DFT results

We ran mBJ on InSc2N3 in I-4m2 (keeping the InGa2N3 lattice) and found that its calculated minimum direct band gap is 3.433 eV. We ran AM05 on M'-YTaO4 in P2/c and found that its harmonic mean of the directional hole effective masses is 1.874 m_0.